First-principles data

| compound | space group | system | method | result |
|---|---|---|---|---|
| monoclinic Al₂Se₃ | Cc | ε_biax = +2% in the (001) plane, all other strains zero | r2SCAN+rVV10 | energy relative to the unstrained cell 4.736 meV/atom; mean in-plane stress, positive in tension 1.429 GPa |
| wurtzite InAs | - | uniaxially strained by +1.6% along [0001] | LDA | energy relative to the unstrained cell 2.172 meV/atom; uniaxial stress, positive in tension 1.635 GPa |
| zinc blende CoN | - | uniaxially strained by -1.5% along [110] | PET-OMAD-S (machine-learned potential) | energy relative to the unstrained cell 0.565 meV/atom; uniaxial stress, positive in tension -1.573 GPa |
| LiTlZrF6 | P312 | +3% biaxial strain in the (0001) plane | r2SCAN | energy relative to the unstrained cell 4.746 meV/atom; mean in-plane stress, positive in tension 1.441 GPa |
| KRbMg3GeP4 | P2 | -1.2% uniaxial strain along [001] | r2SCAN | energy relative to the unstrained cell 0.349 meV/atom; uniaxial stress, positive in tension -0.375 GPa |
| orthorhombic Cu₂BaGeSe₄ | I222 | -1.5% isotropic strain within the (001) plane | PBEsol | energy relative to the unstrained cell 2.549 meV/atom; mean in-plane stress, positive in tension -1.102 GPa |
| trigonal ZnBeTe₂ | P3m1 | -1.5% isotropic strain within the (0001) plane | PBEsol | energy relative to the unstrained cell 4.432 meV/atom; mean in-plane stress, positive in tension -1.881 GPa |
| orthorhombic Al₃P₂As | Imm2 | +1.6% isotropic strain within the (001) plane | LDA | energy relative to the unstrained cell 3.858 meV/atom; mean in-plane stress, positive in tension 1.868 GPa |
| 1T-HfS₂ | P-3m1 | applied [1-100]–[11-20] shear of +4.5% | r2SCAN+rVV10 | energy relative to the unstrained cell 8.778 meV/atom; shear stress 2.792 GPa |
| monoclinic Ag₆AsPS₈ | Pm | uniaxially strained by -0.8% along [100] | PBEsol | energy relative to the unstrained cell 0.231 meV/atom; uniaxial stress, positive in tension -0.414 GPa |
| tetragonal NbAlO₄ | I-4m2 | -2% isotropic strain within the (001) plane | PBEsol | energy relative to the unstrained cell 9.997 meV/atom; mean in-plane stress, positive in tension -6.853 GPa |
| In2TeS | Pmn21 | +2% uniaxial strain along [001] | r2SCAN | energy relative to the unstrained cell 2.525 meV/atom; uniaxial stress, positive in tension 1.349 GPa |